DFT results

CoRu$_{3}$ (P6$_{3}$/mmc, no. 194), dilute Cu solute by r2SCAN meta-GGA => solution energy of Cu 0.55 eV, dissolution energy of copper at saturation 0.55 eV, Cu-induced volume change per dopant atom 1.4 Å^3, excess of the dissolution enthalpy at saturation over its element-referenced value 0.00 eV
TlLu17Ga18O54 (P3m1) by HSE06 hybrid DFT => computed band gap E$_{g}$ 4.14 eV
In2Ge2S5 (Pna21) by HSE06 hybrid DFT => computed band gap E$_{g}$ 2.52 eV
Cu9Sn6Sb2 (P-3m1) by r²SCAN+rVV10 => cell volume per atom 18.4 Å³ per atom
Si$_{2}$TeO$_{7}$ (Pa$\bar{3}$, no. 205) by r2SCAN meta-GGA => compression modulus 97 GPa
CuFeS$_{2}$ (Pmc2$_{1}$, no. 26) by r2SCAN meta-GGA => maximum on-site magnetic moment 3.36 μ_B, magnetization 0.00 T, energy of the lowest non-ferromagnetic order relative to the ferromagnetic state -415 meV per magnetic atom [experiment: CuFeS2 (chalcopyrite, I-42d): ordered moment = 3.9 μB (for Fe)]
InSn$_{2}$I$_{5}$(110) slab (Cmcm, no. 63) by r2SCAN meta-GGA => surface energy 0.04 J m⁻²
AgMnO$_{4}$ (I4$_{1}$/a, no. 88) by r2SCAN meta-GGA => formation energy from the elements -0.96 eV per atom